crystal  symmetry  system  method  remark  result
Zr2TiGe2  P4/mbm, no. 127  neutral vacancy on the titanium sublattice (V_{Ti}), 30 atoms/cell  r2SCAN  -  average outward displacement of the defect's nearest neighbors 0.029 Å; maximum change in position of a host atom 0.256 Å
LuCu2Si2  I4/mmm  -  r2SCAN+SOC  -  formation energy per atom -0.58 eV per atom
ilmenite-type ZnSiO3  R-3  Sb substituting for Si, 1 in 8  r2SCAN+rVV10  -  net spin magnetic moment per cell 1 Bohr magnetons; maximum atom-resolved spin moment 0.190 Bohr magnetons
OsAl2  I4/mmm, no. 139  -  LAK  doubtful: it includes the strain energy of another functional's geometry  formation energy per atom -0.70 eV per atom
BeTlBr3(001) slab  C2/m, no. 12  16.3 Å thick  r2SCAN  -  calculated energy band gap 4.05 eV
Cr2Co3Ni3  Pmmm, no. 47  silver substitutional on nickel (Ag_{Ni}) (next to 6 Co, 4 Cr and 2 Ni), substitution level 1/12  r2SCAN  doubtful: the cells may be in different spin or electronic states, so their differences needn't come from the stated change  substitution energy 0.81 eV
PdAu7  Fm-3m, no. 225  neutral vacancy on the palladium sublattice (V_{Pd}), 32 atoms/cell  r2SCAN  -  average outward displacement of the defect's nearest neighbors -0.031 Å; maximum change in position of a host atom 0.031 Å
TiPd2  -  (001) film, thickness t ≈ 9 Å  HSE06  -  near-Fermi-level density of states (DOS, window half-width ≈ 0.2 eV) 0.649 states/eV per atom
Ca4IrZn(001) slab  C2/c, no. 15  5.5 Å thick  MACE-MPA-0 (machine-learned potential)  -  γ_surf 0.35 J/m^2
V2Al3  Cmcm, no. 63  -  PBEsol  -  calculated energy band gap 0.00 eV
InGa5P4As2  C222  Sn substituting for Ga (site 1 of 3), 1 in 10  HSE06  -  calculated largest Eg near the Fermi energy 1.258 eV; calculated gap between the highest occupied and lowest unoccupied levels 0.000 eV
Sc6As2S  C2/m  -  PET-OMAD-S (machine-learned potential)  -  bulk elastic modulus 79 GPa
ScCu2Al3  P6/mmm, no. 191  -  HSE06  -  near-Fermi-level density of states (DOS, window half-width ≈ 0.4 eV) 0.234 states/eV per atom; shear modulus (VRH average) 79.32 GPa; polycrystalline Young's modulus (Hill) 190.1 GPa; elastic modulus C11 200.5 GPa; elastic modulus C12 44.59 GPa; elastic modulus C13 58.28 GPa
PbCdSn2TeSe3  Pmmm, no. 47  -  PBEsol  -  near-Fermi-level density of states (DOS, window half-width ≈ 0.4 eV) 0.116 states/eV per atom; shear modulus (VRH average) 26.02 GPa; polycrystalline Young's modulus (Hill) 67.54 GPa; mixing energy relative to PbCdSn2Se4 and PbCdSn2Te4 in the Pmmm structure 10.95 meV per atom; isotropic Poisson ratio (VRH) 0.298; aggregate compressional wave velocity VP 3.570 km/s
CdMgHgZnS4  C2, no. 5  -  PBEsol  -  hole eff. mass (directional harmonic avg.) 0.338 m0; mixing energy relative to CdHg2ZnS4 and CdMg2ZnS4 in the C2 structure 2.390 meV per atom
Hf2S3Se  P3m1  As substituting for S (site 1 of 6), 4.17% As  HSE06+D3(BJ)  doubtful  net spin magnetic moment per cell 0.000 Bohr magnetons; maximum atom-resolved spin moment 0.000 Bohr magnetons